{"formula": "alpha-quartz SiO2", "sg": "P3221", "case": "C on O's site next to N on O's site, in its lowest form at each charge", "xc": "r2SCAN", "remark": "depends on the cell's size; not checked against measurements", "dε(+1/0)/dP, referenced to the VBM [meV/GPa]": 49, "pressure dependence of the (+1/0) level depth below EC, d(EC − ET)/dP [meV/GPa]": 44}
{"formula": "rhombohedral LaAlO3", "sg": "R-3c", "case": "N on O's site next to a vacancy of Al, in its lowest form at each charge", "xc": "HSE06", "remark": "rough, as the host's stress is far from linear; not checked against measurements", "dε(+2/+1)/dP, referenced to the VBM [meV/GPa]": -11, "pressure dependence of the (+2/+1) level depth below EC, d(EC − ET)/dP [meV/GPa]": 2}